Computed values

[MACE-MPA-0 (machine-learned potential)] Cu₂CdSnS₂Se₂ [C2]: formation energy = -0.4 eV/atom
[r2SCAN+D3(BJ)-ATM] La₂Y₃Ta₂O₁₂ [C2/m]: formation energy = -3.6 eV/atom
[GGA-PBEsol] CaAuAg₃ [I4mm]: formation energy = -0.2 eV/atom
[r²SCAN] Y₂LaGaN [P4/mmm]: formation energy = -1.0 eV/atom
[HSE] HfV2WO10 [P4]: formation energy = -2.5 eV/atom
[r²SCAN] Sc₃Pt₂Al [Immm]: formation energy = -1.1 eV/atom
[r²SCAN] SrCaSF₂ [I4mm], superlattice with a 1 + 1 repeat: formation energy = -3.4 eV/atom
[GGA-PBEsol] Sc₂In₂Y₃N₇ [R3m]: formation energy = -1.3 eV/atom
[r2SCAN+rVV10] ordered In₀.₆₂₅Al₀.₃₇₅As [R3m] (remark: doubtful: it includes the strain energy of another functional's geometry): formation energy = -0.4 eV/atom
[r²SCAN] AgCuCdSiSe4 [I-4]: formation energy = -0.5 eV/atom
[r²SCAN] LuCo₄Ga [F4̄3m]: formation energy = -0.2 eV/atom
[SevenNet-0 (machine-learned potential)] Ag₂CdO₄ [I4₁/a]: formation energy = -0.3 eV/atom